First-principles data

- cubic perovskite PbTiO₃: r²SCAN+rVV10 density 8.33 g/cm³, energy above competing phases 19 meV/atom, cohesive energy 5.90 eV/atom [observed: PbTiO3 (tetragonal, P4mm): density 7.95 g/cm³ (single crystal, 293 K)]
- Ca2CoFeO6 in R-3: r²SCAN+U volume 10.6 Å³ per atom
- BaAu₄As₁₂ in Im-3: a learned potential, quasi-harmonic to first order, on a structure that the potential relaxed and DFT didn't mean linear thermal expansion at 300 K by a learned potential 8.5 10⁻⁶/K, mean linear thermal expansion from 300 to 1000 K by a learned potential 8.7 10⁻⁶/K, mean Grüneisen parameter at 300 K by a learned potential 1.18, thermal pressure coefficient at 300 K by a learned potential 2.21 MPa/K, thermal expansion along a at 300 K by a learned potential 8.5 10⁻⁶/K, thermal expansion along b at 300 K by a learned potential 8.5 10⁻⁶/K
- BaCuP in P6₃/mmc: r²SCAN, from the Fermi surface mean plasma frequency 1.40 eV
- LiNiSn in R-3m: PBEsol density 6.06 g/cm³, states at Fermi level 0.41 per eV per atom
- Zr3Re2 in I4/mmm: r2SCAN density 11.24 g/cm³, energy above competing phases 65 meV/atom, states at Fermi level 0.74 per eV per atom
- Lu₃GaO₆ in R-3: DD-r²SCANH with spin-orbit coupling excess of the least direct gap over the band gap by DD-r2SCANH 0.14 eV
- rhombohedral ZnIn2S4 in R3m: r²SCAN+rVV10 holes' distance to the next band at their edge 0.00 eV, electrons' least distance to the next band, among the states near their edge 1.41 eV, holes' least distance to the next band, among the states near their edge 0.00 eV, mean mass of the heavier carrier 0.81 mₑ, contrast between the electrons' and the holes' directions 11.5
- ZrNbS₆ in Pm: HSE06 calculated band gap 1.02 eV
- Ca2CuAlSi2 in P-6m2: r2SCAN volume 21.7 Å³ per atom
- Th₃IrAl₅ in P-62m: r2SCAN density 8.52 g/cm³, cohesive energy 5.40 eV/atom, states at Fermi level 0.343 per eV per atom
- K₄Zr₃Se₁₄ in C2/c: r²SCAN+rVV10 density 4.06 g/cm³, energy above competing phases 14 meV/atom, cohesive energy 3.99 eV/atom
- Cu2HgO4 in I41/a: r2SCAN density 8.38 g/cm³, energy above competing phases 0 meV/atom, cohesive energy 3.36 eV/atom
- LiAlCl4 in P2/c: r²SCAN+rVV10 formation energy -1.91 eV per atom
- Li2BaMg2Si2 in R-3m: r2SCAN formation energy -0.37 eV per atom
- KHSe in R3m: at 0 K, r²SCAN+rVV10 largest clamped Pockels coefficient r 2.38 pm/V, clamped n³r in the best direction 12.6 pm/V, largest clamped n³r over the permittivity along the field 2.45 pm/V